Computed values

orthorhombic TiAuGa (space group Immm) by r²SCAN -> Ga 4p electron count per atom (filled states) 2.6, band center ε_4p − E$_{F}$ of occupied Ga states -3.79 eV
rhombohedral EuGe(BO$_{3}$)$_{2}$ (space group R$\bar{3}$) by r²SCAN -> Ge 4p electron count per atom (filled states) 1.0, normalized first moment of the occupied Ge 4p projected density of states about the VBM -10.12 eV, B 2p electron count per atom (filled states) 1.0, normalized first moment of the occupied B 2p projected density of states about the VBM -8.95 eV, O 2p electron count per atom (filled states) 4.7, normalized first moment of the occupied O 2p projected density of states about the VBM -7.21 eV
tetragonal Ni$_{2}$PtGa (space group P4/mmm) by r²SCAN -> Ga 4p electron count per atom (filled states) 2.4, band center ε_4p − E$_{F}$ of occupied Ga states -4.57 eV
tetragonal TaW$_{4}$ (space group I4/m) by r²SCAN -> Ta 5d electron count per atom (filled states) 4.0, band center ε_5d − E$_{F}$ of occupied Ta states -2.60 eV, W 5d electron count per atom (filled states) 4.9, band center ε_5d − E$_{F}$ of occupied W states -2.80 eV
C9H5Cl2NO (space group P2/c) by r²SCAN+rVV10 -> C 2p electron count per atom (filled states) 2.6, normalized first moment of the occupied C 2p projected density of states about the VBM -5.53 eV, H 1s electron count per atom (filled states) 0.6, normalized first moment of the occupied H 1s projected density of states about the VBM -6.59 eV, O 2p electron count per atom (filled states) 4.6, normalized first moment of the occupied O 2p projected density of states about the VBM -5.16 eV
Cu6GeMoS8 (space group P63mc) by r²SCAN -> Cu 3d electron count per atom (filled states) 9.7, normalized first moment of the occupied Cu 3d projected density of states about the VBM -2.34 eV, Ge 4s electron count per atom (filled states) 1.3, normalized first moment of the occupied Ge 4s projected density of states about the VBM -10.53 eV, Ge 4p electron count per atom (filled states) 2.1, Mo 4d electron count per atom (filled states) 5.2
monoclinic C$_{7}$H$_{14}$AgF$_{3}$O$_{3}$S$_{4}$Si (space group P2$_{1}$) by r²SCAN+rVV10 -> C 2p electron count per atom (filled states) 3.1, normalized first moment of the occupied C 2p projected density of states about the VBM -5.23 eV, O 2p electron count per atom (filled states) 4.8, normalized first moment of the occupied O 2p projected density of states about the VBM -4.19 eV, S 3p electron count per atom (filled states) 3.3, normalized first moment of the occupied S 3p projected density of states about the VBM -3.99 eV
orthorhombic KNiBr$_{3}$ (space group Pnma) by r²SCAN+U+rVV10 -> K 3p electron count per atom (filled states) 6.0, normalized first moment of the occupied K 3p projected density of states about the VBM -12.19 eV, Ni 3d electron count per atom (filled states) 8.3, normalized first moment of the occupied Ni 3d projected density of states about the VBM -3.51 eV, Br 4p electron count per atom (filled states) 5.6, normalized first moment of the occupied Br 4p projected density of states about the VBM -1.75 eV
triclinic C$_{5}$H$_{11}$CuN$_{3}$O$_{3}$ (space group P$\bar{1}$) by r²SCAN+rVV10 -> N 2p electron count per atom (filled states) 4.0, normalized first moment of the occupied N 2p projected density of states about the VBM -4.61 eV, H 1s electron count per atom (filled states) 0.6, normalized first moment of the occupied H 1s projected density of states about the VBM -6.13 eV
Sr6Au5Bi (space group Cmmm) by r²SCAN -> Au 5d electron count per atom (filled states) 9.9, band center ε_5d − E$_{F}$ of occupied Au states -4.48 eV, Bi 6s electron count per atom (filled states) 1.8, band center ε_6s − E$_{F}$ of occupied Bi states -10.75 eV, Bi 6p electron count per atom (filled states) 4.8, band center ε_6p − E$_{F}$ of occupied Bi states -1.97 eV
tetragonal Sr$_{3}$Ni$_{2}$O$_{6}$ (space group I4/mmm) by r²SCAN+U -> Ni 3d electron count per atom (filled states) 8.1, band center ε_3d − E$_{F}$ of occupied Ni states -3.47 eV, O 2p electron count per atom (filled states) 5.2, band center ε_2p − E$_{F}$ of occupied O states -2.14 eV
Zr2CrNiIr2Al2 (space group P-4m2) by r²SCAN -> Ir 5d electron count per atom (filled states) 8.0, band center ε_5d − E$_{F}$ of occupied Ir states -3.44 eV, Al 3p electron count per atom (filled states) 2.4, band center ε_3p − E$_{F}$ of occupied Al states -3.60 eV
orthorhombic Rb$_{2}$BiTe$_{2}$ (space group Cmc2$_{1}$) by r²SCAN+rVV10 -> Rb 4p electron count per atom (filled states) 6.0, normalized first moment of the occupied Rb 4p projected density of states about the VBM -11.35 eV, Bi 6s electron count per atom (filled states) 1.9, normalized first moment of the occupied Bi 6s projected density of states about the VBM -10.34 eV, Bi 6p electron count per atom (filled states) 2.9, Te 5s electron count per atom (filled states) 1.8
hexagonal Sc$_{2}$Re$_{3}$Al (space group P6$_{3}$/mmc) by r²SCAN -> Sc 3d electron count per atom (filled states) 1.8, band center ε_3d − E$_{F}$ of occupied Sc states -1.78 eV, Re 5d electron count per atom (filled states) 6.0, band center ε_5d − E$_{F}$ of occupied Re states -2.72 eV, Al 3p electron count per atom (filled states) 2.4, band center ε_3p − E$_{F}$ of occupied Al states -3.28 eV
ZrTiCu2 (space group Fm-3m) by r²SCAN -> Zr 4d electron count per atom (filled states) 3.4, band center ε_4d − E$_{F}$ of occupied Zr states -2.14 eV, Ti 3d electron count per atom (filled states) 2.9, band center ε_3d − E$_{F}$ of occupied Ti states -1.52 eV, Cu 3d electron count per atom (filled states) 9.6, band center ε_3d − E$_{F}$ of occupied Cu states -3.39 eV
hexagonal TiFeP (space group P$\bar{6}$2m) by r²SCAN -> Ti 3d electron count per atom (filled states) 3.1, band center ε_3d − E$_{F}$ of occupied Ti states -2.74 eV, Fe 3d electron count per atom (filled states) 6.9, band center ε_3d − E$_{F}$ of occupied Fe states -2.56 eV, P 3p electron count per atom (filled states) 3.9, band center ε_3p − E$_{F}$ of occupied P states -5.27 eV
monoclinic NbCl$_{5}$ (niobium(V) chloride) (space group P2$_{1}$/c) by r²SCAN+rVV10 -> Nb 4d electron count per atom (filled states) 3.5, Cl 3p electron count per atom (filled states) 5.3, normalized first moment of the occupied Cl 3p projected density of states about the VBM -1.71 eV
tetragonal Sr$_{2}$RhCu$_{3}$Ga$_{4}$ (space group P$\bar{4}$m2) by r²SCAN -> Ga 4p electron count per atom (filled states) 2.5, band center ε_4p − E$_{F}$ of occupied Ga states -2.52 eV
rhombohedral LiNbBr$_{6}$ (space group R$\bar{3}$) by r²SCAN+rVV10 -> Nb 4d electron count per atom (filled states) 3.6, Br 4p electron count per atom (filled states) 5.3, normalized first moment of the occupied Br 4p projected density of states about the VBM -1.79 eV
tetragonal V$_{4}$InAl (space group P4/mmm) by r²SCAN -> V 3d electron count per atom (filled states) 4.0, band center ε_3d − E$_{F}$ of occupied V states -1.22 eV, In 5s electron count per atom (filled states) 1.1, band center ε_5s − E$_{F}$ of occupied In states -6.12 eV, In 5p electron count per atom (filled states) 2.5, band center ε_5p − E$_{F}$ of occupied In states -2.86 eV
tetragonal Ba$_{2}$IClF$_{2}$ (space group P4mm) by r²SCAN+rVV10 -> F 2p electron count per atom (filled states) 5.8, normalized first moment of the occupied F 2p projected density of states about the VBM -3.24 eV
C4H17N2O12P3Zn2 (space group Pc) by r²SCAN+rVV10 -> N 2p electron count per atom (filled states) 3.7, normalized first moment of the occupied N 2p projected density of states about the VBM -6.92 eV, H 1s electron count per atom (filled states) 0.6, normalized first moment of the occupied H 1s projected density of states about the VBM -5.71 eV, Zn 3d electron count per atom (filled states) 9.9, normalized first moment of the occupied Zn 3d projected density of states about the VBM -3.78 eV
triclinic Au$_{2}$Ga$_{13}$ (space group P$\bar{1}$) by r²SCAN -> Au 5d electron count per atom (filled states) 9.5, band center ε_5d − E$_{F}$ of occupied Au states -5.59 eV, Ga 4s electron count per atom (filled states) 1.2, band center ε_4s − E$_{F}$ of occupied Ga states -5.76 eV, Ga 4p electron count per atom (filled states) 1.9, band center ε_4p − E$_{F}$ of occupied Ga states -4.06 eV
Sc3Pd4Al2 (space group P-3m1) by r²SCAN -> Sc 3d electron count per atom (filled states) 1.8, band center ε_3d − E$_{F}$ of occupied Sc states -2.35 eV, Pd 4d electron count per atom (filled states) 9.3, band center ε_4d − E$_{F}$ of occupied Pd states -3.73 eV, Al 3p electron count per atom (filled states) 2.5, band center ε_3p − E$_{F}$ of occupied Al states -2.88 eV